DFT results

Crystal  Space group  Case  Theory  Remark  Result  lab value
cobalt metal  No. 225  (354) surface plane, stepped surface with (111) terraces, unreconstructed  r²SCAN+rVV10 on rescaled PBEsol geometries  not checked against measurements  electron work function 4.84 eV  Co (fcc, Fm-3m): work function = 5 eV
elemental silicon  No. 227  90° Shockley partial dislocation with an Ge interstitial, Burgers vector 1/6⟨112⟩, line along ⟨110⟩, glide plane (111), core structure: glide set, with the double-period reconstruction, one defect per 15.4 Å of line  dielectric-dependent r²SCAN hybrid on r²SCAN geometries  the same calculation in r2SCAN missed its lab check; the core shifts or is rebuilt, so it depends on the defects' spacing  defect–dislocation interaction energy at EF = Eg/2 above the VBM, attraction counted as positive, charge 0 at the core and +2 in bulk 2.18 eV  -